Simulation summary

crystal  symmetry  theory  D(EF) [per eV per atom]
Ce2CoGe  P2_1/m  r²SCAN  1.06
Ti4Ni2Al5  P2/m  r²SCAN  0.51
Rh2Zn5  R-3m  r²SCAN  0.20
Cu5ZnAl2  I4/mmm  r²SCAN  0.24